DFT results

crystal  space group  functional  work function [eV]
LiCaCuSi (011) surface  Pmmn  DFT (r2SCAN)  2.66
tungsten triboride (20-23) surface  P6_3/mmc  DFT (r2SCAN)  5.77